DFT results

r2SCAN run on monoclinic BaSnO6H6 [P2_1/c] finished: electron density of states mass = 0.47 m_e, effective density of conduction states at 300 K = 8e+18 per cm³, distance to the next conduction band = 1.48 eV, hole mass = 10 m_e, hole density of states mass = 18 m_e, effective density of valence states at 300 K = 1.8e+21 per cm³
r²SCAN+rVV10 run on triclinic C20H8NiS12 [P-1] finished: mean Bader basin volume (Ni) = 14.0 Å³, mean Bader basin volume (C) = 10.3 Å³, mean Bader basin volume (H) = 6.8 Å³, mean Bader basin volume (S) = 24.2 Å³
r2SCAN run on monoclinic Sn2FeY2 [C2/m] finished: net moment = 0.00 μB per atom
r²SCAN shifted to the HSE06 gap run on monoclinic TeOF2 [P2_1] finished: refractive index at long wavelengths = 1.79, electronic permittivity = 3.19, refractive index at 589 nm = 1.82, birefringence at long wavelengths = 0.017, birefringence at 589 nm = 0.020, Abbe number = 35
r²SCAN+U run on tetragonal NiGeTaO6 [P4_2nm] finished: electrons per atom (filled shells, Ta 5d) = 2.3, band centre from the valence band top (filled shells, Ta 5d) = -4.20 eV, electrons per atom (filled shells, O 2p) = 5.0, band centre from the valence band top (filled shells, O 2p) = -3.05 eV
r²SCAN+rVV10 run on monoclinic CdAg2SiTe3Se [Cm] finished: bulk over shear modulus = 3.38, longitudinal sound speed = 3.35 km/s, transverse sound speed = 1.54 km/s, mean sound speed = 1.74 km/s, Debye temperature = 168 K, minimum lattice thermal conductivity = 0.38 W/(m K)
r2SCAN run on tetragonal Ag2PdSc3 [P4/mmm] finished: mean Bader basin volume (Sc) = 11.7 Å³, mean Bader basin volume (Pd) = 26.2 Å³, mean Bader basin volume (Ag) = 27.0 Å³
r²SCAN+rVV10 run on C12H10Ho2O16 [P-1] finished: elastic constant (C44) = 46.2 GPa, elastic constant (C55) = 21.1 GPa, elastic constant (C66) = 36.7 GPa, elastic constant (C14) = 11.1 GPa, elastic constant (C15) = -12.3 GPa, elastic constant (C16) = 7.4 GPa
r2SCAN run on orthorhombic Ag3Ca2F7 [Cmc2_1] finished: field gradient Vzz (Ca) = 1.88 ×10²¹ V/m², field gradient's asymmetry (Ca) = 0.14, quadrupole coupling size (Ca) = 1.85 MHz, highest NQR line (Ca) = 0.396 MHz
r2SCAN run on trigonal TiLa6Ge2S14 [P3] finished: bulk over shear modulus = 1.93, longitudinal sound speed = 4.90 km/s, transverse sound speed = 2.71 km/s, mean sound speed = 3.02 km/s, Debye temperature = 313 K, minimum lattice thermal conductivity = 0.70 W/(m K)
r2SCAN run on Sr3AgAu2 [Cmmm] finished: width of hyperbolic range = 0.00 eV, mean interband ε2 from 800 to 2500 nm = 4.8
r2SCAN run on Sr3Ga2Ge2 [C2/m] finished: quadrupole coupling size (Ge) = 52.7 MHz, highest NQR line (Ge) = 8.60 MHz